Computed values

Q: What does rSCAN give for CsRb2ScF6 (Fm-3m) (remark: doubtful: it includes the strain energy of another functional's geometry)?
A: The ΔE_mix vs. Fm-3m Cs3ScF6 and Fm-3m Rb3ScF6 is 52.95 meV/atom.